DFT results

Within harmonic transition-state theory on optB88-vdW//rev-vdW-DF2, the surface reaction H2O_ads → OH_ads + H_ads on Mo(110) with 12.5 × 10¹⁴ cm⁻² of preadsorbed CO (A = 1.12 nm²) (remark: the same calculation in rev-vdW-DF2 missed its lab check on clean surfaces' barriers; any barrier to entering the layer is left out) is found to have a log10 of the unblocked reaction probability per gas-surface encounter at 300 °C (no blocking by the layer) of -6.0.
Within harmonic transition-state theory on rev-vdW-DF2, RuCl4* dissociation to RuCl3* + Cl* on C2H5/Ru(0001) with 4.9 C2H5 species/nm² (1.02 nm² cell) (remark: this method missed its lab check on clean surfaces' barriers; the layer has a lower arrangement that the search missed; the barrier may be too high, as the path starts above the reactants' lowest state; the layer rearranges into a higher form than its reference, and a lower one may exist; the search may have missed a lower arrangement of the layer; any barrier to entering the layer is left out; may be too fast, as any rise to the separated fragments isn't counted) is found to have a log10 of the unblocked reaction probability per gas-surface encounter at 300 °C (no blocking by the layer) of 0.0.
Within harmonic transition-state theory on RPBE//rev-vdW-DF2, the SiHCl3* → SiCl3* + H* step on Si-terminated NbSi2(10-12) at a CH3 precoverage of 7.8 nm⁻² (A = 1.53 nm²) (remark: the surface itself rearranges; the layer rearranges into a higher form than its reference, and a lower one may exist; may include a further rebuilding of the surface; the saddle is mainly another motion than the bond's breaking; may be too fast, as any rise to the separated fragments isn't counted) is found to have a log10 of the unblocked reaction probability per gas-surface encounter at 300 °C (no blocking by the layer) of -23.2.
the reaction Cu(hfac)(cod)* → Cu(cod)* + hfac* on Al-terminated θ-CuAl2(001) precovered with 13.7 H per nm² (1.83 nm² cell, cod: 1,5-cyclooctadiene, hfac: hexafluoroacetylacetonate) was studied in harmonic transition-state theory on optB88-vdW//rev-vdW-DF2 (remark: the same calculation in rev-vdW-DF2 missed its lab check on clean surfaces' barriers; the barrier may be too high, as the path starts above the reactants' lowest state; the saddle has no imaginary mode on a rigid slab; the surface itself rearranges; the layer rearranges into a higher form than its reference, and a lower one may exist; may include a further rebuilding of the surface; any barrier to entering the layer is left out; may be too fast, as any rise to the separated fragments isn't counted), where its log10 of the unblocked reaction probability per gas-surface encounter at 300 °C (no blocking by the layer) equals 0.0.
Within harmonic transition-state theory on rev-vdW-DF2, the reaction Ir(hfac)(CO)2* → Ir(CO)2* + hfac* on Ir(111) precovered with 5.6 NH per nm² (1.61 nm² cell, hfac: hexafluoroacetylacetonate) (remark: this method missed its lab check on clean surfaces' barriers; the layer has a lower arrangement that the search missed; the barrier may be too high, as the path starts above the reactants' lowest state; counts from the reactant's rearranged layer; the top may be too high, as its layer is in a higher form than the reactant's; the search may have missed a lower arrangement of the layer; may be too fast, as any rise to the separated fragments isn't counted) is found to have a log10 of the unblocked reaction probability per gas-surface encounter at 300 °C (no blocking by the layer) of 0.0.
Within harmonic transition-state theory on RPBE//rev-vdW-DF2, the reaction Co(iPr-amd)2* → Co(CH3CH(CH2)NC(CH3)NCH(CH3)CH3)(iPr-amd)* + H* on Co/Si-terminated CoSi(100) precovered with 2.6 CH3 per nm² (1.56 nm² cell, iPr-amd: N,N'-diisopropylacetamidinate) (remark: may be too fast, as any rise to the separated fragments isn't counted; may be bound too weakly, as this method favours another spin) is found to have a log10 of the unblocked reaction probability per gas-surface encounter at 300 °C (no blocking by the layer) of -31.5.
SiH2I2(a) → SiH2I(a) + I(a) on Si-terminated t-WSi2(112) predosed to a coverage of 6.4 Br atoms/nm² (A = 1.24 nm²) was studied in harmonic transition-state theory on optB88-vdW//rev-vdW-DF2 (remark: the same calculation in rev-vdW-DF2 missed its lab check on clean surfaces' barriers; the layer has a lower arrangement that the search missed; the surface itself rearranges; the layer rearranges into a higher form than its reference, and a lower one may exist), where its log10 of the unblocked reaction probability per gas-surface encounter at 300 °C (no blocking by the layer) equals -16.6.
Within harmonic transition-state theory on rev-vdW-DF2, SiH3CH3(a) → SiH2CH3(a) + H(a) on Si-terminated t-MoSi2(112) predosed to a coverage of 5.6 I atoms/nm² (A = 1.24 nm²) (remark: this method missed its lab check on clean surfaces' barriers; the barrier may be far too high, as the path may not begin at the reactant's lowest pose; the surface itself rearranges; the layer rearranges into a higher form than its reference, and a lower one may exist; the search may have missed a lower arrangement of the layer) is found to have a log10 of the unblocked reaction probability per gas-surface encounter at 300 °C (no blocking by the layer) of -9.7.
Within harmonic transition-state theory on rev-vdW-DF2, the reaction Rh(acac)(cod)* → Rh(CH3C(O)CHC(CH2)O)(cod)* + H* on Rh(211) precovered with 7.9 NH per nm² (1.78 nm² cell, acac: acetylacetonate, cod: 1,5-cyclooctadiene) (remark: this method missed its lab check on clean surfaces' barriers; any barrier to entering the layer is left out; may be too fast, as any rise to the separated fragments isn't counted) is found to have a log10 of the unblocked reaction probability per gas-surface encounter at 300 °C (no blocking by the layer) of -4.4.
the reaction AlH3(N(CH3)3)* → AlH2(N(CH3)3)* + H* on Al-terminated Al3Ta(110) precovered with 7.2 Br per nm² (1.4 nm² cell) was studied in harmonic transition-state theory on r²SCAN+rVV10//rev-vdW-DF2 (remark: the same calculation in rev-vdW-DF2 missed its lab check on clean surfaces' barriers; the layer has a lower arrangement that the search missed; the surface itself rearranges; may include a further rebuilding of the surface; may be too fast, as any rise to the separated fragments isn't counted), where its log10 of the unblocked reaction probability per gas-surface encounter at 300 °C (no blocking by the layer) equals -0.5.
Within harmonic transition-state theory on r²SCAN+rVV10//rev-vdW-DF2, F transfer to the surface (MoF5* → MoF4* + F*) on the Si-terminated Mo3Si(110) slab with a preadsorbed Cl layer of 7.4 atoms nm⁻² (A = 1.35 nm²) (remark: the same calculation in rev-vdW-DF2 missed its lab check on clean surfaces' barriers; the saddle has no imaginary mode on a rigid slab; the layer rearranges into a higher form than its reference, and a lower one may exist; any barrier to entering the layer is left out; may be too fast, as any rise to the separated fragments isn't counted) is found to have a log10 of the unblocked reaction probability per gas-surface encounter at 300 °C (no blocking by the layer) of -0.1.
the reaction Al(N(CH3)2)3* → Al(N(CH3)2)2* + N(CH3)2* on Al-terminated RuAl(100) precovered with 1.9 (EtCp) per nm² (A = 1.61 nm²) was studied in harmonic transition-state theory on optB88-vdW//rev-vdW-DF2 (remark: the same calculation in rev-vdW-DF2 missed its lab check on clean surfaces' barriers; the layer has a lower arrangement that the search missed; the layer rearranges into a higher form than its reference, and a lower one may exist; the search may have missed a lower arrangement of the layer; may be too fast, as any rise to the separated fragments isn't counted), where its log10 of the unblocked reaction probability per gas-surface encounter at 300 °C (no blocking by the layer) equals 0.0.
adsorbed Al(C2H5)3 splitting into adsorbed Al(C2H5)2 and adsorbed C2H5 on the Al-terminated (110) facet of Al3Ti, precovered with 2.9 N(CH3)2 nm⁻² (A = 1.4 nm²) was studied in harmonic transition-state theory on RPBE//rev-vdW-DF2 (remark: any barrier to entering the layer is left out; may be too fast, as any rise to the separated fragments isn't counted), where its log10 of the unblocked reaction probability per gas-surface encounter at 300 °C (no blocking by the layer) equals -23.1.
the reaction Ni(CH2CHCH2)(Cp)* → Ni(CH2CHCH)(Cp)* + H* on Ni-terminated δ-Ni2Si(100) (axes b < a < c) precovered with 22.9 Ni per nm² (1.05 nm² cell) was studied in harmonic transition-state theory on rev-vdW-DF2 (remark: this method missed its lab check on clean surfaces' barriers; the barrier may be too high, as the path starts above the reactants' lowest state; the program warned about an electronic state; may be too fast, as any rise to the separated fragments isn't counted), where its log10 of the reactive sticking probability at 300 °C equals 0.0.
the reaction Rh(CH2CHCH2)(CO)2* → Rh(CO)2* + CH2CHCH2* on Si-terminated MnP-type RhSi(011) (axes b < a < c) precovered with 7.6 CH3 per nm² (A = 1.58 nm²) was studied in harmonic transition-state theory on rev-vdW-DF2 (remark: this method missed its lab check on clean surfaces' barriers; the saddle has no imaginary mode on a rigid slab; the layer rearranges into a higher form than its reference, and a lower one may exist; the search may have missed a lower arrangement of the layer; may be too fast, as any rise to the separated fragments isn't counted), where its log10 of the unblocked reaction probability per gas-surface encounter at 300 °C (no blocking by the layer) equals -3.8.
the reaction AlCl3* → AlCl2* + Cl* on Al-terminated γ-TiAl(110) precovered with 8.8 Cl per nm² (A = 1.37 nm²) was studied in harmonic transition-state theory on RPBE//rev-vdW-DF2 (remark: the layer has a lower arrangement that the search missed; the surface itself rearranges; the layer rearranges into a higher form than its reference, and a lower one may exist; the search may have missed a lower arrangement of the layer; may include a further rebuilding of the surface; the layer is metastable; only an estimate, as no saddle converged; may be too fast, as any rise to the separated fragments isn't counted), where its log10 of the unblocked reaction probability per gas-surface encounter at 300 °C (no blocking by the layer) equals -27.1.
Within harmonic transition-state theory on RPBE//rev-vdW-DF2, the reaction Co(acac)3* → Co(CH3C(O)CHC(CH2)O)(acac)2* + H* on Si-terminated CoSi2(111) precovered with 4.0 I per nm² (1.49 nm² cell, acac: acetylacetonate) (remark: may be too fast, as any rise to the separated fragments isn't counted) is found to have a log10 of the unblocked reaction probability per gas-surface encounter at 300 °C (no blocking by the layer) of -27.6.
SiHCl3* → SiHCl2* + Cl* on Ni/Si-terminated NiSi(111) with 8.6 preadsorbed CO per nm² (A = 1.16 nm²) was studied in harmonic transition-state theory on r²SCAN+rVV10//rev-vdW-DF2 (remark: the same calculation in rev-vdW-DF2 missed its lab check on clean surfaces' barriers; the barrier may be too high, as the path starts above the reactants' lowest state; the surface itself rearranges; the layer rearranges into a higher form than its reference, and a lower one may exist; further bonds break past the saddle), where its log10 of the unblocked reaction probability per gas-surface encounter at 300 °C (no blocking by the layer) equals -23.2.
Within harmonic transition-state theory on r²SCAN+rVV10//rev-vdW-DF2, the SiH4* → SiH3* + H* step on Si-terminated TaSi2(10-12) at a CH3 precoverage of 7.9 nm⁻² (A = 1.53 nm²) (remark: the same calculation in rev-vdW-DF2 missed its lab check on clean surfaces' barriers; the layer has a lower arrangement that the search missed; the surface itself rearranges; the layer rearranges into a higher form than its reference, and a lower one may exist; any barrier to entering the layer is left out) is found to have a log10 of the unblocked reaction probability per gas-surface encounter at 300 °C (no blocking by the layer) of 0.0.
Within harmonic transition-state theory on RPBE//rev-vdW-DF2, the reaction SiI3OCH3* → CH3O* + SiI3* on Si-terminated HfSi(210) (axes b < c < a) (remark: the path may rise further; it probably has a faster way to split; only an estimate, as no saddle converged) is found to have a log10 of the reactive sticking probability at 300 °C of 0.0.
Within harmonic transition-state theory on rev-vdW-DF2, the SiH2Cl2* → SiHCl2* + H* step on IrSi(011) with Si termination, axes b < a < c, and 5.1 F per nm² preadsorbed (A = 1.57 nm²) (remark: this method missed its lab check on clean surfaces' barriers; any barrier to entering the layer is left out) is found to have a log10 of the unblocked reaction probability per gas-surface encounter at 300 °C (no blocking by the layer) of -0.4.
Within harmonic transition-state theory on rev-vdW-DF2, the reaction Al(CH3)3* → Al(CH3)2* + CH3* on Al/Ir-terminated IrAl(110) precovered with 7.8 CH3 per nm² (1.02 nm² cell) (remark: this method missed its lab check on clean surfaces' barriers; the surface itself rearranges; the layer rearranges into a higher form than its reference, and a lower one may exist; getting through the layer probably has a higher barrier; no saddle was found on the path) is found to have a log10 of the unblocked reaction probability per gas-surface encounter at 300 °C (no blocking by the layer) of -18.7.